Simulation summary

Crystal; Space group; Theory; Remark; Result
magnesium gold rhodium oxide MgAu2RhO4; C2/m; r2SCAN; -; "calculated density 9.83 g cm⁻³; formation energy ΔEcp relative to the most competing phases -35 meV atom⁻¹; density of states at the Fermi energy 0.44 per eV per atom"
lithium gold sulfide Li8Au2S5; I4/m; HSE06; -; calculated bandgap 2.7 eV
Na3SbO4; P2/c; DD-r2SCANH with spin-orbit coupling; -; calculated bandgap 6.1 eV
terbium cobalt boride TbCo2B2; I4/mmm; PBE; -; "modulus of rigidity (G) 106.2 GPa; modulus of elasticity in tension 256 GPa"
ZnHf(BO3)2; R3; PBE; -; mean atomic volume 10 Å³/atom
cesium ruthenium oxide CsRuO3; P6_3/mmc; HSE06; -; mean atomic volume 19 Å³/atom
Li-Nd compound LiNd; Pm-3m; r2SCAN; 4f moments left out; magnetic moment 0.3 μB/atom
BiScV2O8; I-4m2; r2SCAN+rVV10; -; formation energy -2.6 eV atom⁻¹
Pt-Au compound Pt3Au; Pm-3m; r2SCAN; -; formation energy 0.0 eV atom⁻¹
LiCuFe2TeS3; P222_1; r2SCAN; -; calculated bandgap 0.2 eV
Li-Gd-In-Sn compound Li2Gd2InSn; P-4m2; r2SCAN; -; magnetic moment 0.0 μB/atom
sodium platinum rhodium oxide NaPt2RhO6; R3; r2SCAN; -; calculated bandgap 1.8 eV